PdNi3GeSi3 (Pm, No. 6), (100) biaxial strain, ε = -1.5% by PBEsol -> longest Ge–neighbour distance in the first coordination sphere 2.799 angstrom, strain perpendicular to the (100) plane 1.542 %
Pd5CoSi2Ge (Amm2, No. 38), uniaxially strained by -1% along [100] by PBEsol -> longest Ge–neighbour distance in the first coordination sphere 2.656 angstrom, strain averaged over the two transverse directions 0.435 %
Ni4SiGe3 (Pm), +1% uniaxial strain along [010] by r²SCAN -> longest Ge–neighbour distance in the first coordination sphere 2.814 angstrom, strain averaged over the two transverse directions -0.354 %
Sn3SiGe4 (Cm, No. 8), uniaxially strained by -0.75% along [010] by PBEsol -> longest Ge–neighbour distance in the first coordination sphere 2.649 angstrom, strain averaged over the two transverse directions 0.209 %
GeSi2N4 (Pm, No. 6), uniaxially strained by +0.5% along [010] by PBE -> longest Ge–neighbour distance in the first coordination sphere 1.866 angstrom, strain averaged over the two transverse directions -0.092 %
Sn3GeSi2N8 (Pm, No. 6), uniaxially strained by -1% along [001] by PBE -> longest Ge–neighbour distance in the first coordination sphere 1.878 angstrom, strain averaged over the two transverse directions 0.355 %
SnSiGe2 (Pmm2, No. 25), pressure: 3 GPa by PBE -> longest Ge–neighbour distance in the first coordination sphere 2.603 angstrom, change in cell volume -4.757 %
HfSnGe2O8 (Cmm2), +1.5% biaxial strain in the (001) plane by PBEsol -> longest Ge–neighbour distance in the first coordination sphere 1.989 angstrom, strain perpendicular to the (001) plane -0.914 %
GeSi3O8 (Cmmm, No. 65), (010) biaxial strain, ε = +1.5% by PBE -> longest Ge–neighbour distance in the first coordination sphere 1.919 angstrom, strain perpendicular to the (010) plane -0.410 %
SnGe3Si12 (Cm), +1.6% biaxial strain in the (100) plane by PBEsol -> longest Ge–neighbour distance in the first coordination sphere 2.458 angstrom, strain perpendicular to the (100) plane -1.010 %
orthorhombic RhGe by PBE -> longest Ge–neighbour distance in the first coordination sphere 2.896 angstrom
CoPt3GeSi3 (Pm, No. 6), (010) biaxial strain, ε = -2% by PBE -> longest Ge–neighbour distance in the first coordination sphere 2.773 angstrom, strain perpendicular to the (010) plane 2.411 %